| formula | theory | remark | energy barrier for the surface reaction from the adsorbed initial state [eV] |
|---|---|---|---|
| elementary step CHNH2* + * → CNH2* + H* on Ru(0001) | rev-vdW-DF2 | this method missed its lab check | 0.12 |